Simulation summary

Calculations on Cs3Tb2TmS6 in C2/m, no. 12 with r2SCAN+rVV10 yield a conduction-band density-of-states effective mass of 1.2 mₑ, an effective density of states at the conduction band edge at 300 K of 3.1e+19 per cm³, a CB1–CB2 separation of 0.59 eV, an effective mass of holes of 0.97 mₑ, a mh* (DOS) of 1.9 mₑ and a VB effective density of states at 300 K of 6.5e+19 per cm³. With DFT-r2SCAN, we obtain for 4BS (Pb5O4(SO4)) a conduction-band density-of-states effective mass of 0.73 mₑ, an effective density of states at the conduction band edge at 300 K of 1.6e+19 per cm³, a CB1–CB2 separation of 0.09 eV, an effective mass of holes of 3.1 mₑ, a mh* (DOS) of 4.2 mₑ and a VB effective density of states at 300 K of 2.1e+20 per cm³. Calculations on Gd(SeO3)Br in Pnma, no. 62 with DFT-r2SCAN yield a conduction-band density-of-states effective mass of 42 mₑ, an effective density of states at the conduction band edge at 300 K of 6.8e+21 per cm³, an energy difference from the first conduction band to the next with the same spin of 0.00 eV, an effective mass of holes of 5.6 mₑ, a mh* (DOS) of 10 mₑ and a VB effective density of states at 300 K of 8.1e+20 per cm³. Calculations on Li2Cu2US4 in C2/m, no. 12 with DFT-r2SCAN yield a conduction-band density-of-states effective mass of 6.5 mₑ, an effective density of states at the conduction band edge at 300 K of 4.2e+20 per cm³, an energy difference from the first conduction band to the next with the same spin of 0.09 eV, an effective mass of holes of 1.4 mₑ, a mh* (DOS) of 3.8 mₑ and a VB effective density of states at 300 K of 1.9e+20 per cm³. With DFT-r2SCAN, we obtain for Zn2NI in Pnma a conduction-band density-of-states effective mass of 0.20 mₑ, an effective density of states at the conduction band edge at 300 K of 2.3e+18 per cm³, a CB1–CB2 separation of 1.06 eV, an effective mass of holes of 1.3 mₑ, a mh* (DOS) of 2.4 mₑ and a VB effective density of states at 300 K of 9.3e+19 per cm³. Calculations on C32H36Br2N4 in P-1, no. 2 with r2SCAN+rVV10 yield a conduction-band density-of-states effective mass of 3.0 mₑ, an effective density of states at the conduction band edge at 300 K of 1.3e+20 per cm³, a CB1–CB2 separation of 1.14 eV, an effective mass of holes of 4.3 mₑ, a mh* (DOS) of 3.7 mₑ and a VB effective density of states at 300 K of 1.8e+20 per cm³. Calculations on RbVS3 in Cmc2_1, no. 36 with r2SCAN+rVV10 yield a conduction-band density-of-states effective mass of 5.3 mₑ, an effective density of states at the conduction band edge at 300 K of 3.1e+20 per cm³, a CB1–CB2 separation of 0.00 eV, an effective mass of holes of 2.0 mₑ, a mh* (DOS) of 2.8 mₑ and a VB effective density of states at 300 K of 1.2e+20 per cm³. With r2SCAN+U, we obtain for Cs2Ce3Br8 in P-1, no. 2 a conduction-band density-of-states effective mass of 4.4 mₑ, an effective density of states at the conduction band edge at 300 K of 2.3e+20 per cm³, an energy difference from the first conduction band to the next with the same spin of 0.08 eV, an energy of the opposite-spin conduction band minimum above the CBM of 0.32 eV, an effective mass of holes of 4.1 mₑ and a mh* (DOS) of 4.2 mₑ. Calculations on LaTe2 in Immm with r2SCAN+rVV10 yield a conduction-band density-of-states effective mass of 3.4 mₑ, an effective density of states at the conduction band edge at 300 K of 1.6e+20 per cm³, a CB1–CB2 separation of 0.88 eV, an effective mass of holes of 0.47 mₑ, a mh* (DOS) of 0.84 mₑ and a VB effective density of states at 300 K of 1.9e+19 per cm³. Calculations on AgFeF4 in Pmna, no. 53 with r2SCAN+U yield a conduction-band density-of-states effective mass of 23 mₑ, an effective density of states at the conduction band edge at 300 K of 2.9e+21 per cm³, an energy difference from the first conduction band to the next with the same spin of 0.07 eV, an effective mass of holes of 4.4 mₑ, a mh* (DOS) of 4.7 mₑ and a VB effective density of states at 300 K of 2.6e+20 per cm³. With DFT-r2SCAN, we obtain for BaLa2PdO5 in P4/mbm a conduction-band density-of-states effective mass of 26 mₑ, an effective density of states at the conduction band edge at 300 K of 3.4e+21 per cm³, a CB1–CB2 separation of 0.00 eV, an effective mass of holes of 3.3 mₑ, a mh* (DOS) of 6.8 mₑ and a VB effective density of states at 300 K of 4.4e+20 per cm³. With r2SCAN+rVV10, we obtain for Ba3In2Sb4 in C2/c, no. 15 a conduction-band density-of-states effective mass of 0.66 mₑ, an effective density of states at the conduction band edge at 300 K of 1.4e+19 per cm³, a CB1–CB2 separation of 0.07 eV, an effective mass of holes of 0.34 mₑ, a mh* (DOS) of 0.37 mₑ and a VB effective density of states at 300 K of 5.7e+18 per cm³. With DFT-r2SCAN, we obtain for Ca3Tb2PuN6 in C2/m, no. 12 a conduction-band density-of-states effective mass of 2.2 mₑ, an effective density of states at the conduction band edge at 300 K of 8.4e+19 per cm³, an energy difference from the first conduction band to the next with the same spin of 0.19 eV, an energy of the opposite-spin conduction band minimum above the CBM of 0.72 eV, an effective mass of holes of 1.1 mₑ and a mh* (DOS) of 1.1 mₑ. Calculations on C2H4CdCl2N4 in P2_1/c, no. 14 with r2SCAN+rVV10 yield a conduction-band density-of-states effective mass of 5.3 mₑ, an effective density of states at the conduction band edge at 300 K of 3e+20 per cm³, a CB1–CB2 separation of 0.00 eV, an effective mass of holes of 8.9 mₑ, a mh* (DOS) of 12 mₑ and a VB effective density of states at 300 K of 1e+21 per cm³. With r2SCAN+rVV10, we obtain for C11H12CuMoN2O9P2 in P-1, no. 2 a conduction-band density-of-states effective mass of 14 mₑ, an effective density of states at the conduction band edge at 300 K of 1.3e+21 per cm³, an energy difference from the first conduction band to the next with the same spin of 0.00 eV, an energy of the opposite-spin conduction band minimum above the CBM of 0.42 eV, a mh* (DOS) of 11 mₑ and a VB effective density of states at 300 K of 9.5e+20 per cm³. With r2SCAN+U+rVV10, we obtain for LiMnIn2Br5 in Cmc2_1, no. 36 a conduction-band density-of-states effective mass of 1.3 mₑ, an effective density of states at the conduction band edge at 300 K of 3.6e+19 per cm³, an energy difference from the first conduction band to the next with the same spin of 0.50 eV, an effective mass of holes of 0.94 mₑ, a mh* (DOS) of 1.3 mₑ and a VB effective density of states at 300 K of 3.5e+19 per cm³.